Crystal, System, Functional, Remark, "Em of the Ta–vacancy complex on Cu sites, ∥ [-101] [eV]", "Em of the Ta–vacancy complex on Cu sites, ∥ [1-21] [eV]", Em^[-101] (Ta interstitial/interstitialcy) [eV], Em^[1-21] (Ta interstitial/interstitialcy) [eV]
Ta diffusion along the coincidence interface of Cu(111) with β-Si3N4(0001), "9:1 lattice match, 0° rotation, strains of -0.3% and -0.3% in Si3N4", PBEsol, the same calculation in r2SCAN missed its lab check; an idealized interface, 1.38, 1.38, 1.20, 1.20